DFT results

Compound & System & Theory & Remark & Shortest pseudocubic lattice parameter [Å] & Middle pseudocubic lattice parameter [Å] & Long-axis lattice parameter of the pseudocubic cell [Å] \\
\hline
HfO$_{2}$:Nb,N (antipolar Pbca, Nb = 3.12% of cations, N = 1.56% of anions) & stress-free, one quasi-random Hf31NbO63N cell & r2SCAN & not checked against measurements & 5.002 & 5.060 & 5.229 \\
Si-alloyed polar Pca2₁ ZrO$_{2}$ with Si on 6.25% of cation sites & clamped to the polar phase's (001) plane at +3% biaxial strain, in its own lowest orientation, one quasi-random Zr30Si2O64 cell & LDA & not checked against measurements; the best-oriented polar phase is strongly distorted & 4.906 & 5.154 & 5.394 \\
tetragonal (P42/nmc) Hf0.5Zr0.5O2 with Ti on 6.25% of the cation sites & clamped to the polar phase's (111) plane at +1% biaxial strain, in its own lowest orientation, one quasi-random Hf15Zr15Ti2O64 cell & r2SCAN & not checked against measurements; the tetragonal cell has distorted in this method & 5.046 & 5.098 & 5.242 \\
polar orthorhombic (Pca21) ZrO2 with Sr on 3.12% of the cation sites and compensating vacancies on 1.56% of the O sites & clamped to the polar phase's (001) plane at -3% biaxial strain, in its own lowest orientation, one quasi-random Zr31SrO63 cell & r2SCAN & not checked against measurements & 4.925 & 5.138 & 5.355 \\
Pca2₁ ZrO$_{2}$ & clamped to the polar phase's (111) plane at -1% biaxial strain, in its own lowest orientation & PBEsol & not checked against measurements & 5.038 & 5.049 & 5.234 \\
Cd-doped monoclinic HfO$_{2}$ (P21/c) with Cd on 9.38% of cation sites and charge-compensating vacancies on 4.69% of O sites & stress-free, one quasi-random Hf29Cd3O61 cell & HSE06 & not checked against measurements & 5.151 & 5.178 & 5.319 \\
tetragonal (P42/nmc) Hf0.5Zr0.5O2 with S on 3.12% of the anion sites & stress-free, one quasi-random Hf16Zr16O62S2 cell & LDA & not checked against measurements; the tetragonal cell is distorted, and is tetragonal only on average & 5.061 & 5.083 & 5.167 \\
lanthanum and tungsten co-doped HfO$_{2}$, monoclinic P21/c polymorph, 12.5% and 6.25% of cation sites respectively & stress-free, one quasi-random Hf26La4W2O64 cell & r2SCAN & not checked against measurements; the monoclinic phase is strongly distorted & 5.141 & 5.213 & 5.497 \\
tetragonal (P42/nmc) ZrO2 with Y on 12.5% of the cation sites and compensating vacancies on 3.12% of the O sites & clamped to the polar phase's (111) plane at -2% biaxial strain, in its own lowest orientation, one quasi-random Zr28Y4O62 cell & LDA & not checked against measurements & 5.058 & 5.062 & 5.074 \\
non-polar orthorhombic (Pbcn) HfO2 with V on 12.5% of the cation sites and compensating vacancies on 3.12% of the cation sites & stress-free, one quasi-random Hf27V4O64 cell & PBEsol & not checked against measurements & 4.850 & 5.158 & 5.676 \\
centrosymmetric orthorhombic (Pbcn) HfO$_{2}$ with Si dopants on 6.25% of the metal sites & clamped to the polar phase's (111) plane at +2% biaxial strain, in its own lowest orientation, one quasi-random Hf30Si2O64 cell & r2SCAN & not checked against measurements & 4.952 & 5.148 & 5.567 \\
tetragonal (P42/nmc) Hf0.5Zr0.5O2 with Al on 6.25% of the cation sites, Sc on 6.25% of the cation sites and compensating vacancies on 3.12% of the O sites & stress-free, one quasi-random Hf14Zr14Al2Sc2O62 cell & r2SCAN+rVV10 & not checked against measurements; the tetragonal cell is distorted, and is tetragonal only on average & 5.061 & 5.079 & 5.142 \\
Gd-doped tetragonal (P42/nmc) HfO$_{2}$ with Gd on 12.5% of cation sites and compensating vacancies on 3.12% of O sites & clamped to the polar phase's (001) plane at +2% biaxial strain, in its own lowest orientation, one quasi-random Hf28Gd4O62 cell & LDA & not checked against measurements; the tetragonal cell is distorted, and is tetragonal only on average & 5.034 & 5.124 & 5.302 \\
Lu/Nb co-doped tetragonal Hf$_{0.5}$Zr$_{0.5}$O$_{2}$ (P42/nmc) with 12.5% Lu and 12.5% Nb on the cation sites & stress-free, one quasi-random Hf12Zr12Lu4Nb4O64 cell & r2SCAN & not checked against measurements & 5.091 & 5.104 & 5.207 \\
ZrO$_{2}$ (polar orthorhombic Pca2₁) doped with Sc on 6.25% of the cation sublattice and charge-balanced by vacancies on 1.56% of O sites & clamped to the polar phase's (111) plane at +1% biaxial strain, in its own lowest orientation, one quasi-random Zr30Sc2O63 cell & r2SCAN+rVV10 & not checked against measurements & 5.075 & 5.116 & 5.281 \\
m-Hf$_{0.5}$Zr$_{0.5}$O$_{2}$ (space group P21/c) with substitutional Gd at 12.5% and Ge at 6.25% of cation sites plus charge-compensating vacancies at 3.12% of O sites & stress-free, one quasi-random Hf13Zr13Gd4Ge2O62 cell & PBEsol & not checked against measurements & 5.172 & 5.201 & 5.293 \\
Ba-doped antipolar orthorhombic Pbca ZrO$_{2}$ with 6.25% Ba on the cation sites and 3.12% charge-compensating O vacancies on the O sites & stress-free, one quasi-random Zr30Ba2O62 cell & r2SCAN & not checked against measurements & 5.049 & 5.166 & 5.316 \\
monoclinic (P21/c) Hf0.5Zr0.5O2 with La on 6.25% of the cation sites and compensating vacancies on 1.56% of the O sites & clamped to the polar phase's (001) plane at -1% biaxial strain, in its own lowest orientation, one quasi-random Hf15Zr15La2O63 cell & r2SCAN & not checked against measurements & 5.027 & 5.245 & 5.350 \\
Cr-doped monoclinic ZrO$_{2}$ (P21/c) with Cr on 18.8% of cation sites and charge-compensating vacancies on 4.69% of O sites & stress-free, one quasi-random Zr26Cr6O61 cell & r2SCAN+rVV10 & not checked against measurements & 5.111 & 5.128 & 5.277 \\
monoclinic (P21/c) ZrO2 with Y on 6.25% of the cation sites and compensating vacancies on 1.56% of the O sites & clamped to the polar phase's (111) plane at +2% biaxial strain, in its own lowest orientation, one quasi-random Zr30Y2O63 cell & r2SCAN+rVV10 & not checked against measurements & 5.006 & 5.153 & 5.346 \\
antipolar orthorhombic (Pbca) HfO2 with Zr on 25% of the cation sites, with the dopants filling adjacent cation planes in turn, normal to the polar phase's c axis & stress-free, Hf24Zr8O64 cell & PBEsol & - & 4.998 & 5.052 & 5.226 \\
antipolar orthorhombic (Pbca) Hf0.5Zr0.5O2 with Ga on 6.25% of the cation sites and compensating vacancies on 1.56% of the O sites & clamped to the polar phase's (001) plane at -2% biaxial strain, in its own lowest orientation, one quasi-random Hf15Zr15Ga2O63 cell & LDA & not checked against measurements & 4.886 & 5.082 & 5.183 \\
Ce-alloyed polar Pca2₁ Hf$_{0.5}$Zr$_{0.5}$O$_{2}$ with Ce on 6.25% of cation sites & clamped to the polar phase's (001) plane at 0% biaxial strain, in its own lowest orientation, one quasi-random Hf15Zr15Ce2O64 cell & LDA & not checked against measurements & 5.025 & 5.043 & 5.215 \\
Lu/Ta co-doped tetragonal Hf$_{0.5}$Zr$_{0.5}$O$_{2}$ (P42/nmc) with 12.5% Lu and 12.5% Ta on the cation sites & stress-free, one quasi-random Hf12Zr12Lu4Ta4O64 cell & r2SCAN & not checked against measurements & 5.091 & 5.102 & 5.209 \\
Mg-doped tetragonal (P42/nmc) HfO$_{2}$ with Mg on 9.38% of cation sites and compensating vacancies on 4.69% of O sites & stress-free, one quasi-random Hf29Mg3O61 cell & LDA & not checked against measurements; the tetragonal cell is distorted, and is tetragonal only on average; nearer to cubic than to tetragonal & 5.017 & 5.024 & 5.035 \\
antipolar Pbca phase of ZrO$_{2}$ with 6.25% Ge substitution on the cation sublattice & clamped to the polar phase's (111) plane at -2% biaxial strain, in its own lowest orientation, one quasi-random Zr30Ge2O64 cell & PBEsol & not checked against measurements & 4.984 & 5.027 & 5.207 \\
antipolar orthorhombic (Pbca) Hf0.5Zr0.5O2 with Nb on 6.25% of the cation sites and N on 3.12% of the anion sites & stress-free, one quasi-random Hf15Zr15Nb2O62N2 cell & r2SCAN & not checked against measurements & 5.018 & 5.077 & 5.242 \\
antipolar orthorhombic ZrO$_{2}$ (space group Pbca) in which aluminum and yttrium substitute for 3.12% and 3.12% of the cations, respectively, and 1.56% of the oxygen sites are left empty to compensate & stress-free, one quasi-random Zr30AlYO63 cell & r2SCAN+rVV10 & not checked against measurements & 5.036 & 5.091 & 5.251 \\
nonpolar orthorhombic Pbcn polymorph of HfO$_{2}$ at an Ca cation fraction of 3.12% and a compensating O-vacancy site fraction of 1.56% & clamped to the polar phase's (001) plane at -2% biaxial strain, in its own lowest orientation, one quasi-random Hf31CaO63 cell & r2SCAN & not checked against measurements & 4.933 & 5.146 & 5.743 \\
nonpolar orthorhombic Pbcn polymorph of HfO$_{2}$ at an La cation fraction of 6.25% and a compensating O-vacancy site fraction of 1.56% & stress-free, one quasi-random Hf30La2O63 cell & PBEsol & not checked against measurements & 4.963 & 5.216 & 5.671 \\
Ca-doped antipolar orthorhombic Pbca Hf$_{0.5}$Zr$_{0.5}$O$_{2}$ with 3.12% Ca on the cation sites and 1.56% charge-compensating O vacancies on the O sites & clamped to the polar phase's (001) plane at -1% biaxial strain, in its own lowest orientation, one quasi-random Zr16Hf15CaO63 cell & LDA & not checked against measurements & 4.951 & 5.065 & 5.147 \\
P21/c monoclinic phase of HfO$_{2}$ with Zr dopants occupying 25% of cation sites & stress-free, one quasi-random Hf24Zr8O64 cell & r2SCAN & - & 5.123 & 5.192 & 5.303 \\